Calculated properties

## gas-phase fragmentation of the rearranged NiOCl⁺ cation to O⁺ and neutral NiCl
ωB97M-V//ωB97X-D3(BJ) results
remark: not checked against measurements; unsure, as CCSD(T) disagrees; spin-contaminated; lacks the spin-orbit correction; an electronic state is unsure
dissociation energy D_0: 6.66 eV

## gas-phase dissociation SnMe2I2⁻ → SnMeI2⁻ + CH3
ωB97M-V//ωB97X-D3(BJ) results
remark: not checked against measurements
dissociation energy D_0: 1.12 eV

## the gas-phase dissociation N2H2⁺ → N2H⁺ + H, parent molecule: diazene
ωB97M-V//ωB97X-D3(BJ) results
remark: not checked against measurements
dissociation energy D_0: 1.38 eV

## InCl(PH3)⁺ → PH3⁺ + InCl (gas phase)
ωB97M-V//ωB97X-D3(BJ) results
remark: not checked against measurements
dissociation energy D_0: 1.71 eV

## gas-phase dissociation SeMe(CF3)⁺ → SeMe⁺ + CF3
ωB97M-V//ωB97X-D3(BJ) results
remark: not checked against measurements
dissociation energy D_0: 2.41 eV

## gas-phase dissociation Al(OEt)3⁻ → Al(OEt)2 + OEt⁻
ωB97M-V//ωB97X-D3(BJ) results
remark: not checked against measurements
dissociation energy D_0: 3.41 eV

## dissociation of gaseous WOBr3⁺ into WBr3 and O⁺
ωB97M-V//ωB97X-D3(BJ) results
remark: not checked against measurements
dissociation energy D_0: 12.73 eV

## gas-phase dissociation SiCpCl3⁺ → SiCl3 + Cp⁺
ωB97M-V//ωB97X-D3(BJ) results
remark: not checked against measurements
dissociation energy D_0: 3.16 eV